Computed values

compound, symmetry, functional, result
V3BrCl7, #8, r2SCAN+U+rVV10, heat of formation -1.47 eV per atom
YZr4Ir5, #123, r2SCAN, "plasma frequency 4.75 eV; vF,rms 4.67 ×10⁵ m/s; ρ0λ product 11.0 ×10⁻¹⁶ Ω m²; lowest plasma frequency ωp 2.26 eV; maximum plasma frequency 5.60 eV; electrical resistivity times electron mean free path (ρ·λ) for transport along the best axis 8.10 ×10⁻¹⁶ Ω m²"
CdCr2(P2O7)2, #2, r2SCAN+U shifted to the HSE06 gap, direct absorption onset at α = 1 μm⁻¹ 4.73 eV; computed excess of the optical onset over the energy gap 0.44 eV; direct absorption onset at α = 10 μm⁻¹ 6.19 eV; optical absorption coefficient for vertical transitions at a wavelength of 589 nm 0.00 per μm; theoretical maximum power conversion efficiency of a 0.5 μm thick solar cell from direct absorption 0.0 %
Mg8In2Bi, #12, r2SCAN, CIELAB lightness L* 92; a* 0.00; CIELAB b* 0.00; colour coordinate C* (CIELAB) 0.00
Ba4Hf3O10, #139, r2SCAN with spin–orbit coupling, valence-band spin splitting Δv 0.00 meV; valence-band spin-splitting coefficient α 0.00 eV Å; conduction-band spin splitting Δc 0.00 meV; CB spin-splitting coefficient α 0.00 eV Å
C13H17FO3S, #4, r2SCAN+rVV10, cell volume per atom 8.9 Å^3/atom
Cs3Ge9(NH3)2, #14, r2SCAN, average Bader charge of Cs 0.81 e; average Bader charge of Ge -0.25 e; average Bader charge of N -1.20 e; average Bader charge of H 0.37 e
NaCaHoBr6, #163, r2SCAN+rVV10, conduction-band effective mass 1.50 mₑ